When CoPtSn4 (P4/mmm, #123) is calculated with r²SCAN, the V_zz(Pt) is 1.25 ×10²¹ V/m² and the asymmetry parameter of the electric field gradient at Pt is 0.00. When PuPd6Au (P4/mmm, #123) is calculated with r²SCAN, the V_zz(Au) is 1.13 ×10²¹ V/m², the asymmetry parameter of the electric field gradient at Au is 0.00, the size of the Au NMR quadrupolar coupling C_Q is 14.9 MHz and the frequency of the uppermost Au NQR line is 7.46 MHz. When calcium iridate (P6_322, #182) is calculated with r²SCAN, the V_zz(Ir) is 24.4 ×10²¹ V/m² and the asymmetry parameter of the electric field gradient at Ir is 0.00. We ran r²SCAN on Ca4AgZn2 (I4/mmm) and found that its V_zz(Zn) is -0.55 ×10²¹ V/m², its asymmetry parameter of the electric field gradient at Zn is 0.30, its size of the Zn NMR quadrupolar coupling C_Q is 1.64 MHz and its frequency of the uppermost Zn NQR line is 0.483 MHz.